amorphous InGaZnO4 with a low mass density of 5.53 g cm⁻³, In atom (neighbours O at 2.06, 2.13, 2.18, 2.21, 2.22 and 2.33 Å; nearest metal Ga at 3.02 Å; 3.66 Å from the defect) at an O vacancy holding one H (charge 0; as H on metal; the missing O was bonded to 3 In and 1 Ga; nearest metals Ga at 1.9 Å, In at 2.6 Å, In at 2.6 Å, In at 3.2 Å and Ga at 3.2 Å) | LAK on r²SCAN geometries (remark: a learned potential made the glass; this form is never the stable one in HSE06) | spin-up minus spin-down s-electron count in the atomic PAW sphere: 0.001 electrons | p-electron spin moment of the atom within its PAW sphere: 0.001 electrons | d-orbital spin population in the atom's PAW sphere: 0.001 electrons